DFT results

Calculations on a C atom (bonded to H and 2 C; one of 4 alike) of intact adsorbed benzotriazole on hydroxylated monoclinic HfO2(-111), with 2.3 terminal OH and 2.3 bridging OH per nm² (coverage 0.76 per nm²) with PBEsol ΔSCF on r²SCAN+rVV10 geometries (remark: not checked against measurements) yield a core-level C 1s binding-energy shift (relative to C bonded to H and 2 C in gaseous benzotriazole, a mean over 4 such atoms) of -0.28 eV.